Formula; Space group; Method; Result
Rb2VI5; Cm; r2SCAN+U+rVV10 shifted to the HSE06 gap; "refractive index at long wavelengths 1.95; electronic permittivity 3.80; refractive index at 589 nm 2.13; birefringence at long wavelengths 0.088; birefringence at 589 nm 0.123; onset of direct absorption at 1 per μm 2.33 eV"
trigonal Li2NiP2S6; P312, #149; r2SCAN; theoretical least direct gap 1.59 eV
rhombohedral CsRbAuBr; R3m, #160; r2SCAN+rVV10; "nearest neighbours (Rb–Br) 3.42 Å; nearest neighbours (Rb–Au) 3.46 Å; nearest neighbours (Cs–Au) 3.56 Å"
monoclinic La6Ag3Zn; P2_1/m, #11; r2SCAN; "electrons per atom (filled shells, La 5d) 2.4; band centre from the Fermi level (filled shells, La 5d) -1.30 eV; electrons per atom (filled shells, La 4f) 0.1; band centre from the Fermi level (filled shells, La 4f) -1.15 eV; electrons per atom (filled shells, Ag 4d) 9.7; band centre from the Fermi level (filled shells, Ag 4d) -5.19 eV"
orthorhombic CsGeB3O7; Pna2_1, #33; r2SCAN; "hole mass (along a) 7.3 m_e; hole mass (along b) 9.2 m_e; hole mass (along c) 11 m_e"
tetragonal Ca2MgRh4Sb3; P-4m2, #115; r2SCAN; "mean Bader charge (Ca) 1.44 e; mean Bader charge (Mg) 1.54 e; mean Bader charge (Rh) -1.03 e; mean Bader charge (Sb) -0.10 e"
CsLaCoO4; P21/m; r2SCAN+U; volume 19.8 Å³ per atom
monoclinic Na2CdSi2S6; Cc, #9; r2SCAN with spin–orbit coupling; "valence spin splitting 4 meV; valence spin splitting coefficient α 0.06 eV Å; conduction spin splitting 0.00 meV"